First-principles data

formula & system & method & R(H-Ge) in the transition-state geometry, new bond [Å] & R(S-Ge) in the transition-state geometry, new bond [Å] & d(H–S) at the TS (bond cleaved) [Å] & lower limit of the transition-state imaginary frequency [1/cm] \\
\hline
bare Ge(100), with buckled dimers (p(2×2)) & reaction H2S → SH* + H* (dissociative adsorption), 1.28 nm² cell & r²SCAN+rVV10 & 1.86 & 2.40 & 1.69 & 753 \\